Calculated properties

Q: What does r²SCANh give for ZnLa₂O₄ [Cmce, no. 64]?
A: The theoretical direct gap E_g^dir is 2.91 eV, the bandgap calculated with spin–orbit coupling (SOC) is 2.91 eV, the volumetric mass density is 6.92 g/cm³ and the decomposition energy (negative if stable) is 56 meV per atom.

Task: estimate the HSE06 result for NbSeSCl₂ [P1̄, no. 2].
Answer: theoretical direct gap E_g^dir 2.41 eV

Task: estimate the r²SCAN+U result for normal spinel dimagnesium titanate [Fd3̄m, no. 227].
Answer: theoretical direct gap E_g^dir 5.10 eV

Task: estimate the r2SCAN result for ordered Mg₀.₂Zn₀.₈Te [I4̄, no. 82].
Answer: theoretical direct gap E_g^dir 2.02 eV

Q: What does HSE06 give for ScMn₂O₆ [P4₂/mnm, no. 136]?
A: The theoretical direct gap E_g^dir is 0.27 eV.

Q: What does HSE06 give for MnAl2O4 spinel [Fd-3m]?
A: The theoretical direct gap E_g^dir is 4.61 eV, the volumetric mass density is 4.18 g/cm³ and the decomposition energy (negative if stable) is -38 meV per atom.
Experiment gives it a density of 4.03 g/cm³ (spinel, X-ray density, from cell of artificial compound).

Q: What does HSE06 give for Bi3InSe6 [R3m]?
A: The theoretical direct gap E_g^dir is 0.97 eV.

Task: estimate the HSE06 result for CeBa₆O₈ [Fm3̄m, no. 225].
Answer: theoretical direct gap E_g^dir 4.20 eV, volumetric mass density 5.62 g/cm³ and decomposition energy (negative if stable) 10 meV per atom

Task: estimate the HSE06 result for CaBe2P2 [P-3m1].
Answer: theoretical direct gap E_g^dir 2.18 eV

Q: What does HSE06 give for Mg2SnSiN4 [I-42m]?
A: The theoretical direct gap E_g^dir is 3.18 eV.

Q: What does HSE06 give for WHg₃O₆ [P1̄, no. 2]?
A: The theoretical direct gap E_g^dir is 2.67 eV.

Task: estimate the HSE06 result for In₂F₃ [P2₁/c, no. 14].
Answer: theoretical direct gap E_g^dir 2.99 eV and bandgap calculated with spin–orbit coupling (SOC) 2.62 eV

Q: What does HSE06 give for Al₄HgAs₄S [R3m, no. 160]?
A: The theoretical direct gap E_g^dir is 2.02 eV and the bandgap calculated with spin–orbit coupling (SOC) is 1.93 eV.

Task: estimate the r²SCANh result for strontium thioindate (SrIn₂S₄) [Fddd, no. 70].
Answer: theoretical direct gap E_g^dir 3.32 eV, bandgap calculated with spin–orbit coupling (SOC) 3.29 eV, volumetric mass density 4.03 g/cm³ and decomposition energy (negative if stable) -46 meV per atom

Q: What does HSE06 give for K2PbO2 [P-1]?
A: The theoretical direct gap E_g^dir is 2.73 eV.

Q: What does r²SCAN+rVV10 give for cadmium diarsenide (CdAs₂) [I4₁22, no. 98]?
A: The theoretical direct gap E_g^dir is 1.13 eV.

Task: estimate the r²SCANh result for Pb3Zn3(TeO6)(PO4)2 [P321].
Answer: theoretical direct gap E_g^dir 4.74 eV, bandgap calculated with spin–orbit coupling (SOC) 4.33 eV, volumetric mass density 6.47 g/cm³ and decomposition energy (negative if stable) -25 meV per atom
Experiment gives Pb3Zn3(TeO6)(PO4)2 (P321) a band gap of 4.9 eV (trigonal) and a density of 6.469 g/cm³ (trigonal, calculated from X-ray cell).

Task: estimate the HSE06 result for SiAsN₃ [P2₁, no. 4].
Answer: theoretical direct gap E_g^dir 4.95 eV

Q: What does HSE06 give for AgScS2 [P-3m1]?
A: The theoretical direct gap E_g^dir is 2.35 eV.

Task: estimate the HSE06 result for Sn₂Sr₅As₆ [Pbam, no. 55].
Answer: theoretical direct gap E_g^dir 0.72 eV

Task: estimate the HSE06 result for rubidium stannate (Rb₂SnO₃) [Cmcm, no. 63].
Answer: theoretical direct gap E_g^dir 4.01 eV and bandgap calculated with spin–orbit coupling (SOC) 4.01 eV

Q: What does HSE06 give for erbium oxide hydroxide (ErO(OH)) [P2₁/m, no. 11] (remark: 4f levels left out)?
A: The theoretical direct gap E_g^dir is 5.81 eV.

Q: What does HSE06 give for tristrontium aluminate (Sr₃Al₂O₆) [P2₁, no. 4]?
A: The theoretical direct gap E_g^dir is 5.36 eV, the bandgap calculated with spin–orbit coupling (SOC) is 5.36 eV, the volumetric mass density is 3.97 g/cm³ and the decomposition energy (negative if stable) is 52 meV per atom.
Experimentally, Sr3Al2O6 (Pa-3) has a band gap of 6.3 eV.

Q: What does HSE06 give for PdRb₂P₂ [Cmcm, no. 63]?
A: The theoretical direct gap E_g^dir is 2.14 eV, the bandgap calculated with spin–orbit coupling (SOC) is 1.82 eV, the volumetric mass density is 3.84 g/cm³ and the decomposition energy (negative if stable) is -114 meV per atom.

Q: What does HSEsol give for Zn₂MgSe₃ [Cc, no. 9]?
A: The theoretical direct gap E_g^dir is 2.72 eV, the bandgap calculated with spin–orbit coupling (SOC) is 2.59 eV, the volumetric mass density is 4.62 g/cm³ and the decomposition energy (negative if stable) is 20 meV per atom.

Q: What does HSE06 give for cobalt arsenide sulfide (CoAsS) [Pca2₁, no. 29]?
A: The theoretical direct gap E_g^dir is 2.13 eV.

Q: What does HSE06 give for AlZnSbTe [R3m, no. 160]?
A: The theoretical direct gap E_g^dir is 2.01 eV and the bandgap calculated with spin–orbit coupling (SOC) is 1.77 eV.

Q: What does HSE06 give for ordered AlSb₀.₅P₀.₅ [I4̄2d, no. 122]?
A: The theoretical direct gap E_g^dir is 1.80 eV, the volumetric mass density is 3.50 g/cm³ and the decomposition energy (negative if stable) is 39 meV per atom.

Q: What does r2SCAN give for AgSrAs [P6₃/mmc, no. 194]?
A: The theoretical direct gap E_g^dir is 0.09 eV.

Task: estimate the HSE06 result for Zr₂MgO₅ [Cmcm, no. 63].
Answer: theoretical direct gap E_g^dir 6.16 eV

Task: estimate the r²SCAN+U result for BaCo₂(PO₄)₂·H₂O [C2, no. 5].
Answer: theoretical direct gap E_g^dir 3.83 eV and bandgap calculated with spin–orbit coupling (SOC) 3.82 eV

Task: estimate the HSE06+D3 result for diantimony trisulfide (Sb₂S₃) [Fd3̄m, no. 227].
Answer: theoretical direct gap E_g^dir 2.52 eV, volumetric mass density 3.78 g/cm³ and decomposition energy (negative if stable) 172 meV per atom
In experiments on Sb2S3 (Pnma), the smallest direct gap is 1.72 eV (single crystal, direct, optical absorption). In experiments on Sb2S3 (stibnite, Pnma), the density is 4.63 g/cm³ (calculated from X-ray cell).